First-principles data

With PBEsol, we obtain for LiRhSi$_2$ (P2$_1$/m) an average nearest-neighbor distance at the 13-coordinate Li site of 2.839 Å.